Simulation summary

When ReNb (Cmmm, no. 65) is calculated with r2SCAN meta-GGA, the shear modulus is 127 GPa and the Young's modulus is 330 GPa.
We ran r2SCAN meta-GGA on Na2Zn2Se3 (C2/c) and found that its shear modulus is 18 GPa and its Young's modulus is 47 GPa.
We ran r2SCAN+rVV10 on Sc5SbSe4 (Immm) and found that its shear modulus is 46 GPa and its Young's modulus is 117 GPa.
We ran r2SCAN meta-GGA on BaTa4O6 (P4/mmm) and found that its shear modulus is 135 GPa and its Young's modulus is 337 GPa.
When YCu8Mn7O16 (P-1) is calculated with r2SCAN+U, the shear modulus is 43 GPa and the Young's modulus is 115 GPa.
When Fe2Ir (I4/mmm) is calculated with r2SCAN meta-GGA, the shear modulus is 103 GPa and the Young's modulus is 268 GPa.
When AlRh2 (Pnma, no. 62) is calculated with r2SCAN meta-GGA, the shear modulus is 98 GPa and the Young's modulus is 257 GPa.
When W7Ti (P4/mmm, no. 123) is calculated with r2SCAN meta-GGA, the shear modulus is 134 GPa and the Young's modulus is 348 GPa.
We ran r2SCAN+U on V5Li3O10 (P1, no. 1) and found that its shear modulus is 54 GPa and its Young's modulus is 136 GPa.
When cubic Ca3AsN is calculated with r2SCAN+rVV10, the shear modulus is 58.3 GPa and the Young's modulus is 136 GPa.
We ran r2SCAN meta-GGA on HgCuTe2 (I-42d, no. 122) and found that its shear modulus is 11 GPa and its Young's modulus is 32 GPa.
We ran r2SCAN meta-GGA on Zr5Ge4 (Pnma) and found that its shear modulus is 75 GPa and its Young's modulus is 188 GPa.
We ran r2SCAN+rVV10 on WPb31Se32 (Fmm2, no. 42) and found that its shear modulus is 24 GPa and its Young's modulus is 63 GPa.
We ran r2SCAN meta-GGA on PdNbTi2 (Fm-3m, no. 225) and found that its shear modulus is 54 GPa and its Young's modulus is 144 GPa.
We ran r2SCAN meta-GGA on ScCaAs (I4/mmm, no. 139) and found that its shear modulus is 41 GPa and its Young's modulus is 100 GPa.
We ran r2SCAN+rVV10 on TlI7 (P-1, no. 2) and found that its shear modulus is 5 GPa and its Young's modulus is 12 GPa.
We ran r2SCAN meta-GGA on Pt3Nb5O (P63/mcm, no. 193) and found that its shear modulus is 72 GPa and its Young's modulus is 196 GPa.
We ran r2SCAN meta-GGA on GaNb4GeC2 (P-6m2, no. 187) and found that its shear modulus is 99 GPa and its Young's modulus is 254 GPa.
We ran r2SCAN+rVV10 on IrSr3O6 (P21/c, no. 14) and found that its shear modulus is 49 GPa and its Young's modulus is 129 GPa.
When Sn15Pt16MoMg32 (P1, no. 1) is calculated with r2SCAN meta-GGA, the shear modulus is 38 GPa and the Young's modulus is 101 GPa.
When Sc2TeSe (R3m) is calculated with r2SCAN meta-GGA, the shear modulus is 47 GPa and the Young's modulus is 117 GPa.
We ran r2SCAN meta-GGA on Fe2Ca2Ge2N (C2/m, no. 12) and found that its shear modulus is 50 GPa and its Young's modulus is 125 GPa.
We ran r2SCAN meta-GGA on In4Pt4Dy (P63/mmc, no. 194) and found that its shear modulus is 47 GPa and its Young's modulus is 126 GPa.
When GaAg3Y4 (R-3m, no. 166) is calculated with r2SCAN meta-GGA, the shear modulus is 29 GPa and the Young's modulus is 76 GPa.
We ran GGA-PBEsol on Sc2GeN (P63/mmc) and found that its shear modulus is 90 GPa and its Young's modulus is 219 GPa.
When CrMoB2 (I41md, no. 109) is calculated with r2SCAN meta-GGA, the shear modulus is 208 GPa and the Young's modulus is 494 GPa.
We ran r2SCAN+U+rVV10 on Mn7Sb10O18Cl8 (P-1, no. 2) and found that its shear modulus is 14 GPa and its Young's modulus is 37 GPa.
We ran r2SCAN+rVV10 on InGdBr6 (C2, no. 5) and found that its shear modulus is 7 GPa and its Young's modulus is 18 GPa.
We ran r2SCAN+rVV10 on SrGe3 (I4/mmm, no. 139) and found that its shear modulus is 38 GPa and its Young's modulus is 93 GPa.
When Co5Ti (Cmmm, no. 65) is calculated with r2SCAN meta-GGA, the shear modulus is 81 GPa and the Young's modulus is 214 GPa.
When Sc2CdO4 (Pnma, no. 62) is calculated with r2SCAN meta-GGA, the shear modulus is 63 GPa and the Young's modulus is 167 GPa.
We ran r2SCAN meta-GGA on Os6La4O19 (I23, no. 197) and found that its shear modulus is 66 GPa and its Young's modulus is 171 GPa.